DFT results

Calculations on a (0 0 1)-oriented surface of SrMgSn in Pnma, #62 (13.1 Å thin film) with HSE06 yield a calculated minimum direct energy gap of 0.472 eV.
Calculations on Nb2Pd9Sb in P4/mmm, #123 with r²SCAN yield a lattice constant a of 3.959 angstrom and a lattice parameter c of 12.03 angstrom.
With LDA, we obtain for Sc5BiTe4 in Immm a D(E) averaged from about 0.2 eV below to about 0.2 eV above EF of 0.696 states/eV per atom.
Calculations on a (1 1 0)-oriented surface of NbPt2 in I4/mmm, #139 (7.2 Å thin film) with r²SCAN yield a vacuum work function of 4.77 eV.
Calculations on a (0 1 0)-oriented surface of Cu7Zn2Ga2 in Imm2, #44 (5.4 Å thin film) with HSE06 yield a vacuum work function of 4.32 eV.
Calculations on Sr substituting for Rb in Rb2AsH in Cmcm (1 in 16) with DD-RSH-CAM (remark: doubtful) yield a calculated largest gap near EF of 1.330 eV and a net spin magnetization integrated over the cell of 1 μ_B.
Calculations on Cu_Ti^{0} in Ti2Cu3Al3 in Pmmm, #47 (32-atom simulation cell, with respect to the elemental phases) with HSE06 (remark: doubtful: it includes the strain energy of another functional's geometry) yield an energy of formation of 0.75 eV.
With HSE06, we obtain for a (1 0 1)-oriented surface of Sc2Rh4Pt2B in I4/mmm, #139 (9.2 Å thin film) a D(E) averaged from about 0.2 eV below to about 0.2 eV above EF of 0.621 states/eV per atom.